Calculated properties

formula & space group & case & functional & result & experiment \\
\hline
scheelite-type PbMoO$_{4}$ (001) surface & - & film thickness 12.3 Å & r2SCAN+rVV10 & surface energy γ 0.5 J/m² & - \\
ordered Ta$_{0.5}$Nb$_{0.5}$P (010) surface & Imm2, #44 & film thickness 10.0 Å & HSE & work function φ 4.9 eV & - \\
ordered Hf$_{0.75}$Zr$_{0.25}$N & I4/mmm, #139 & neutral $\mathrm{C_{i}}$, 32-atom supercell & GGA-PBE & displacement d$_{max}$ of the most displaced host atom 1.429 Å & - \\
rh-In$_{2}$O$_{3}$ (0001) surface & - & film thickness 9.8 Å & r²SCAN & ionisation energy 6.7 eV & In2O3 (Ia-3): ionisation energy = 8.15 eV \\
TlInP$_{2}$ & R3m, #160 & - & GGA-PBE & unit cell dimension a 4.268 Å; lattice parameter c 20.90 Å; ρ$_{calc}$ 5.757 g/cm^3; average nearest-neighbour interatomic distance 2.598 Å; smallest interatomic separation 2.582 Å & - \\
Mg$_{2}$Si$_{2}$AsP$_{3}$ & C2, #5 & - & GGA-PBEsol & mean P–neighbor distance (2 nearest neighbors) 2.251 Å; mean As–neighbor distance (2 nearest neighbors) 2.345 Å & - \\
L12 Fe$_{3}$Pd & Pm$\bar{3}$m, #221 & - & r²SCAN & magnetic moment per atom 2.3 μ_B/atom & - \\
Ga4Al2As5Sb & P3m1 & neutral As interstitial, 36-atom cell & GGA-PBE & displacement d$_{max}$ of the most displaced host atom 1.722 Å & - \\
ordered ZnS$_{0.8}$Te$_{0.2}$ (100) surface & I$\bar{4}$m2, #119 & film thickness 7.8 Å & PET-OMat-S (machine-learned potential) & surface energy γ 0.3 J/m² & - \\
Al3PAsSb & Imm2 & (010) surface, 8.2 Å film & MACE-MPA-0 (machine-learned potential) & surface energy γ 0.6 J/m² & - \\
Ge$_{2}$AlSi$_{13}$ & P1, #1 & distant pair & r²SCAN & unit cell dimension a 8.689 Å; b lattice parameter 8.678 Å; lattice parameter c 10.31 Å; shortest Al–Al distance 4.501 Å & - \\
HgS & P3$_{2}$21, #154 & $\mathrm{I_{S}}$, 1 out of 12 & GGA-PBE & substitution energy E$_{sub}$ 0.8 eV & - \\